Simulation summary

Task: estimate the PBE+D3(BJ) result for monoclinic ZrMoSe2Te2 [Pm].
Answer: V/N 23.8 Å^3/atom